Calculated properties

According to DFT-r2SCAN, a neutral tantalum-site vacancy in LiTaO3 (lithium tantalate) (#2) (Ta-rich) has a ΔEf of 14.74 eV. At the DFT-r2SCAN level, a defect pair of beryllium substituting for gallium and calcium substituting for gallium in β-gallium oxide (remark: the host may rearrange around Be_Ga–Ca_Ga(+1)) shows an association energy (Be_Ga^+1 + Ca_Ga^0 -> (Be_Ga–Ca_Ga)^+1, > 0 is attractive) of 0.74 eV. According to DFT-r2SCAN, dilute yttrium substituting for iridium in IrO2 (iridium oxide) (#136) has a ΔH_sol at saturation of 1.74 eV and a ΔV on adding the solute of 10.5 Å³ per solute atom. According to DFT-HSE06, fluorine substituting for oxygen in sillenite-type Bi12TiO20 (8c site (0.19, 0.19, 0.19)) has an ε(+1/-1) − Ev of 3.36 eV and an Ec − ε(+1/-1) of 0.16 eV. At the DFT-HSE06 level, the NaAlP2S6 (110) surface (#43) (terminated by 2 S (out of 6 S), with 4 S (out of 6 S) and P beneath, from the bulk band edges) shows an E_vac − E_CBM of 3.57 eV. According to DFT-r2SCAN, a (0001) slab of W2C (ditungsten carbide) (#162) (terminated by 3 W, with 2 C beneath) has a vacuum work function of 4.99 eV. Experimentally, W2C (phase not stated) has a work function of 4.58 eV (Richardson value, A = 190 A/cm2K2, thermionic emission). According to r2SCAN+U, a random alloy of LaTi0.125Y0.875O3 (#62) has a V/N of 14.9 A^3/atom. At the r2SCAN+rVV10 level, the Zn3BeTe4 (100) surface (#215) (terminated by half a plane of Zn, with 2 Te beneath) shows a surface energy σ of 0.63 J/m2. At the DFT-HSE06 level, the CaLaFe2O6 (010) surface (#31) (terminated by 2 O, with Ca beneath, from the bulk band edges) shows an ionisation energy of 5.94 eV. At the DFT-r2SCAN level, a (001) slab of K3HSe2O8 (tripotassium hydrogen diselenate) (#15) (terminated by half a plane of K, with K and 2 O beneath) shows a surface energy σ of 0.30 J/m2. According to DFT-r2SCAN, Y3AlO6 (#36) has an enthalpy of formation of -3.74 eV atom⁻¹. At the DFT-r2SCAN level, the V5Se4 (100) surface (#12) (Se-terminated, with V beneath) shows an atom-projected moment m of the V atoms closest to the surface of 2.25 μ_B. According to r2SCAN with HSE06 band edges, N on As's site in wurtzite GaAs (P63mc) (in the growth that favours it most) has a defect formation energy E^f for a mid-gap Fermi level of 1.65 eV. At the r2SCAN with HSE06 band edges level, a gallium interstitial in SrGa2O4 (strontium gallate) (#4) (remark: further charges may be stable) shows a ZPL energy for hole capture by the +1 charge state of 2.48 eV, a Franck–Condon shift for hole capture at charge +1 of 1.16 eV, an average vibrational quantum for hole capture by a center of charge +1 of 52 meV, a lower bound on the HR factor for hole capture at charge +1 of 22.3, a classical barrier for nonradiative hole capture in charge state +1 of 0.38 eV and an emission peak energy for radiative hole capture in charge state +1 of 1.32 eV. At the DFT-r2SCAN level, the (101) surface of CaWO4 (I41/a) (ending in O over O, W and O, from the bulk band edges) shows an E_vac − E_CBM of 5.01 eV. According to r2SCAN+rVV10, PdH2S4O14 (#14) has an E_exf of 28.3 meV/Å², an exfoliation energy E_exf of 42 meV atom⁻¹, an exfoliation energy E_exf with the layer frozen at its bulk geometry of 45.3 meV/Å² and a single-layer ionisation potential of 7.43 eV. According to DFT-r2SCAN, the Sc3GaN (110) surface (#221) (terminated by half a plane of Sc, with ScGaN beneath) has a surface relaxation Δz of the outer Sc atoms (relative to the slab center, outward positive) of -0.31 Å. At the DFT-r2SCAN level, the (100) surface of CuBSe2 (C2/m) (ending in B over 2 Se) shows a vacuum work function of 5.12 eV. According to DFT-HSE06, a lanthanum interstitial in La2Ti2O7 (lanthanum dititanate) (#4) has an emission linewidth at 300 K for hole capture by the +2 charge state of 0.70 eV. At the DFT-r2SCAN level, the (100) surface of YIrF7 (P21/c) (ending in F over F) shows an atom-projected moment m of the Ir atoms closest to the surface of 0.46 μ_B. According to r2SCAN with HSE06 band edges, a magnesium-site vacancy in kesterite-type copper magnesium tin selenide (remark: further charges may be stable) has an ε(0/-1) − Ev of 0.22 eV, an Ec − ε(0/-1) of 0.75 eV, an ε(-1/-2) − Ev of 0.29 eV and an Ec − ε(-1/-2) of 0.68 eV. At the r2SCAN+rVV10 level, the BiScSe3 (10-2) surface (#11) (Se-terminated, with Se and Sc beneath) shows a depth of empty surface states below the conduction band minimum of 0.31 eV and a half the trace of the surface stress tensor (tensile positive) of 0.7 N/m. At the DFT-r2SCAN level, a self-trapped hole in thortveitite-type scandium pyrogermanate (#12) (remark: The perfect crystal gains by a distortion that a defect or a carrier set off in another calculation, so it is probably unstable at 0 K, and these numbers are for the undistorted form) shows a polaron binding energy of 1.42 eV, a level position above the VBM of 3.13 eV, an energy cost of the lattice distortion of 1.63 eV and a hopping barrier of 0.72 eV. At the DFT-r2SCAN level, the (112) surface of YAg2Si2 (I4/mmm) (ending in Si over YAg2) shows a vacuum work function of 4.35 eV.